Simulation summary

formula  space group  case  theory  site-averaged platinum 4f7/2 XPS binding energy calculated with a core hole [eV]  site-to-site spread in Pt 4f7/2 binding energy (max − min) [eV]
RbPt3Bi2  I4/mmm, tetragonal  element: Pt  r2SCAN, with a core hole  71.01  0.69
PdPt2Si6  I4/mmm  element: Pt  r2SCAN, with a core hole  73.82  0.00